LAK on r²SCAN geometries gives an In atom (bonded to 6 O; 3.48 Å from the defect) at an O vacancy (charge 0; the missing O was bonded to 1 Ga and 2 Zn; nearest metals Zn at 1.5 Å, Ga at 1.7 Å, Zn at 1.9 Å, Zn at 3.2 Å and Zn at 3.5 Å) in amorphous InGaZnO$_4$ cooled from the melt at 3 K/ps (remark: such values missed their lab check, which had only other elements; a learned potential made the glass) a ¹¹⁵In quadrupolar coupling constant C_Q of -357 MHz.
HSE06 on r²SCAN geometries predicts that an In atom (bonded to 5 O; 3.91 Å from the defect) (the lower in coupling of 2 such) at an O vacancy (charge 0; the missing O was bonded to 2 In and 3 Zn; nearest metals Zn at 2.0 Å, In at 2.0 Å, Zn at 2.1 Å, In at 2.2 Å and Zn at 2.5 Å) in amorphous InZnO_x (In/Zn = 1/2) (remark: such values missed their lab check, which had only other elements; a learned potential made the glass; it may ionize in a larger cell) has a ¹¹⁵In quadrupolar coupling constant C_Q of -207 MHz.
HSE06 on r²SCAN geometries gives an In atom (bonded to 6 O; 2.89 Å from the defect) at interstitial H (charge -1; as a hydroxyl; nearest metals Zn at 2.5 Å, Ga at 2.9 Å, In at 2.9 Å, Ga at 2.9 Å and In at 3.0 Å) in non-crystalline In–Ga–Zn oxide with [In]:[Ga]:[Zn] = 3:1:2 (remark: such values missed their lab check, which had only other elements; a learned potential made the glass; it may ionize in a larger cell; metals trap two of the electrons, and in HSE06 such forms are almost never as stable as charge +1) a ¹¹⁵In quadrupolar coupling constant C_Q of -121 MHz.
r²SCAN with semicore states predicts that an In atom (bonded to 6 O at 2.09 to 2.30 Å) in amorphous In-Ga-Zn oxide (In:Ga:Zn = 5:1:3) (defect-free, quenched sample 3) (remark: such values missed their lab check, which had only other elements; a learned potential made the glass) has a ¹¹⁵In quadrupolar coupling constant C_Q of -206 MHz.